Computed values

Calculations on the reaction BH3(g) → BH2* + H* (dissociative adsorption; BH2 goes to the C atom and H to the Si atom) at an atom of a step's edge and the lower terrace's nearest (bare C and bare Si) on otherwise H-terminated 4H-SiC(0001) with bilayer steps (2.62 nm² cell) with rev-vdW-DF2//r2SCAN+rVV10 (remark: not checked against measurements) yield a ΔE_rxn from the separated reactants to the product of -3.84 eV.
Calculations on Mo(CO)2 on the (110) surface of molybdenum precovered with 11.4 oxygen atoms per nm² (1.75 nm² cell) with optB88-vdW//rev-vdW-DF2 (remark: the same calculation in rev-vdW-DF2 missed its lab check on clean surfaces; the layer has a lower arrangement that the search missed; the clean surface's cell may differ in width) yield a coverage-induced change in adsorption energy from the clean surface (positive if weaker) of 1.80 eV.
Calculations on an O atom (bonded to 3 In; to 4 In without the defect; 3.94 Å from the defect) at interstitial H (charge -1; as a hydroxyl; nearest metals In at 2.7 Å, In at 2.7 Å, Ga at 2.9 Å, In at 3.0 Å and In at 3.0 Å) in amorphous indium-gallium oxide (1:1 In:Ga) with LAK on r2SCAN geometries (remark: such values missed their lab check; a learned potential made the glass; metals trap two of the electrons, and in HSE06 such forms are almost never as stable as charge +1; the sign means little, as η is near 1) yield a ¹⁷O quadrupole coupling constant (C_Q) of -2.91 MHz.
Calculations on the gas-phase reaction HF + cyclo[NHSiH2NHSiH2] → NH2SiH2NHSiH2F (second reactant: a molecular model of a silazane ring of two Si; surface modeled: silicon nitride) with ωB97M-V//ωB97X-D3(BJ) (remark: not checked against measurements; a structure keeps a stray imaginary mode) yield an activation enthalpy at 298 K relative to the separated reactants on the singlet surface of 31.2 kJ/mol.
Calculations on the ligand transfer O* + CCl4 → O-CCl3* + Cl*, which hands Cl to a top Al atom (originally bonded to 3 O) on bare (0001) surface of α-Al2O3 (1.37 nm² cell) with HSE06-D3(BJ)//r2SCAN+rVV10 (remark: not checked against measurements; other bonds change too) yield a ΔE from the separated reactants to the product of -2.93 eV.
With r2SCAN+rVV10, we obtain for the reaction Hf(PMe3)* + 4 F* → Hf vacancy + HfF4(PMe3)(g) at a top Hf atom (originally bonded to 6 F) on glassy HfF4 (1.39 nm² cell) (remark: not checked against measurements; one site of one small amorphous model) a desorption energy (E_des) of the etch product of 3.63 eV.
With PBEsol at r2SCAN's lattice, we obtain for Al on Ga's site next to interstitial O in InGaZnO4 (space group P2/m) (Ga and Zn ordered in rows, charge +2, C1 symmetry, local vibrational mode: the 3rd highest of 5, an asymmetric O-O-O stretch) (remark: its lab check passed, but had no case like this) a harmonic vibrational frequency of 719 cm⁻¹.
Calculations on a freestanding nanowire (growth direction [111], diameter 1.22 nm) of cubic Ir (space group #225) (55 atoms per repeat, 300 K, current along the wire, by projection on atomic spheres) with r2SCAN meta-GGA yield a G_undercoordinated/G_total (ballistic) of 74.0 %.
With r2SCAN with semicore states, we obtain for an O atom (bonded to 1 In, 2 Ga and 1 Zn at 1.93 to 2.22 Å) in amorphous 4:2:3 indium-gallium-zinc oxide (defect-free, quenched sample 1) (remark: such values missed their lab check; a learned potential made the glass) a ¹⁷O quadrupole coupling constant (C_Q) of -2.30 MHz.
Calculations on tetragonal (P42/nmc) ZrO2 with La on 6.25% of the cation sites, Gd on 6.25% of the cation sites and compensating vacancies on 3.12% of the O sites (stress-free, one quasi-random Zr28La2Gd2O62 cell) with r2SCAN meta-GGA (remark: not checked against measurements) yield an average high-frequency dielectric constant ε∞ of 4.96.
With harmonic transition-state theory on optB88-vdW//rev-vdW-DF2, we obtain for the reaction Mo(NH)Cl2* → MoCl2* + NH* on Mo/N-terminated β-Mo2N(001) (remark: the same calculation in rev-vdW-DF2 missed its lab check on barriers) a log10 k_fwd (s⁻¹) at 200 °C of 2.2, a log10 k_fwd (s⁻¹) at 300 °C of 4.0, a log10 k_fwd (s⁻¹) at 400 °C of 5.2 and a log10 of the reverse rate constant in s⁻¹ at 300 °C, per site at unit coverages of 2.8.
Calculations on the N-for-O substitution in amorphous In-Zn oxide with 1 In to every 1 Zn (at an O site originally bonded to Zn at 1.92 Å, Zn at 1.96 Å, Zn at 2.04 Å, In at 2.21 Å) with HSE06 hybrid DFT (remark: a learned potential made the glass; not checked against measurements, and a related check on crystals missed; a single hole may be bound too weakly; one site in one model; includes a lasting rearrangement of the glass) yield a U_eff of -0.58 eV.